Computed values

H-terminated Si(001)-(2×1) stepped surface whose SB step edges are rebonded, reaction BH3(g) + H* → BH2* + H2(g) (exchange with a surface group; the two bonds swap partners) at a surface Si atom that is rebonded to a step, lateral cell area of 4.73 nm² / RPBE//r²SCAN+rVV10 (remark: not checked against measurements; a higher saddle may lie on the way; other bonds change too; the saddle covers only a later part of the step) / Ea,rev (from adsorbed products) 0.57 eV
hydroxylated α-cristobalite SiO2(101) (4.9 OH/nm², single silanols), etch step (*CH2)SiF2(CH3) + HF(g) + NH3(g) → *CH3 + NH3(g) + SiF3(CH3)(g) (HF breaking the last Si-C back bond, with NH3 as the proton's relay), 1.63 nm² slab model / rev-vdW-DF2//r²SCAN+rVV10 (remark: r2SCAN+rVV10 missed its lab check on barriers; a higher saddle may lie on the way; the saddle covers only a later part of the step; the saddle covers only part of the step) / Ea,rev (from adsorbed products) 2.09 eV